Computed values

crystal & space group & system & method & minimum eigenvalue of the electron effective mass tensor at the HSE06 level [m0] & HSE06 electron effective mass along the heaviest direction [m0] & electron density-of-states effective mass (HSE06) [m0] & assured electron DOS mass m_de calculated with the HSE06 hybrid functional [m0] & electron Fermi-surface complexity factor calculated with the HSE06 hybrid functional & assured HSE06 conduction-band complexity factor \\
\hline
InO(NO3) & P-1 & carriers: electrons & HSE06 hybrid DFT & 0.38 & 3.16 & 0.76 & 0.76 & 1.4 & 1.4 \\